Computed values

hexagonal Al2Ir3Sr (P6/mmm), using the SrIr3Ga2 cell parameters | SCAN+rVV10 (remark: doubtful) | density of states within about 0.2 eV of the Fermi level 0.509 states/eV per atom
tetragonal SnNa2MgS4 (P-42m), using the MgAg2SnS4 cell parameters | evGW@r²SCAN | calculated smallest direct gap 4.453 eV
BaSrTiS4 (P21/m) | HSE06 | volume 27.3 Å³/atom
tetragonal Al2CuAgS4 (I-42m), (001) plane strained biaxially by +1% | r²SCAN | volume 19.8 Å³/atom
CI5NS2 (P-1) | CAM-B3LYP | calculated band gap 5.64 eV
rhombohedral sodium yttrium oxide (NaYO2) (R-3m) | r²SCAN | mean electron mass 0.90 m_e
monoclinic Ti2Al2O7 (C2/c) | r²SCAN | calculated smallest direct gap 4.177 eV
tetragonal PbFeCa2O6 (I4/m) | PBEsol (remark: not the ground state) | density 6.072 g/cm³ | mean distance to the nearest neighbour 2.007 Å | lattice constant a 5.455 Å | lattice constant c 8.072 Å | mean distance from the Ca site to its 8 nearest neighbours 2.574 Å